Computed values

Crystal & Space group & Theory & Result \\
\hline
trigonal VPt$_{2}$S$_{3}$Se$_{3}$ & P3m1 & optB88-vdW & magnetic moment 0.13 μB/atom \\
AgScO2 & P63/mmc & vdW-DF3-opt2 & mean atomic volume 13.8 A^3/atom \\
Sn2S3Se & C2/m & HSE06+D3(BJ) & theoretical band gap E$_{g}$ 1.36 eV \\
monoclinic ordered Ta$_{5}$Si$_{0.5}$Ge$_{0.5}$ & C2/m & MS1 & density of states within about 0.4 eV of the Fermi energy 0.790 states/eV per atom \\